Calculated properties

Ti₃GeC₂ MAX phase by isotropic Eliashberg theory in r²SCAN → r2SCAN superconducting transition temperature from isotropic Eliashberg theory 0.0 K
Ga2O3 (R3m) by r²SCAN+rVV10 → E_form -2.0 eV atom⁻¹; vs experimental value: Ga2O3 (C2/m): formation enthalpy -1080 kJ/mol (298 K)
antimonyl bromide (SbOBr) (#31) by r²SCAN+rVV10 → theoretical density 5.88 g/cc, cohesive energy 3.49 eV atom⁻¹
Li₁₅Cu₈Sn₆ (#225) by r²SCAN, for the best-conducting or the mean polarisation (remark: above a zero of ε1 at 2.83 eV that is too damped to count) → first plasmon energy Ep (best-conducting or mean polarisation) 12.42 eV